Calculations on zincblende Si0.5Ge0.5 (applied [001]–[110] shear of +1.5%) with HSE03 yield a calculated smallest direct gap of 2.314 eV.

Calculations on N2H8AtCl (space group F-43m) (at 1.5 GPa) with DFT (r2SCAN) yield a lowest optical phonon at the zone centre (negative if imaginary) of 86.30 cm⁻¹, a mean electronic relative permittivity of 3.239, a long-wavelength refractive index (mean over directions) of 1.800 and a birefringence (extraordinary less ordinary index) of 0.000.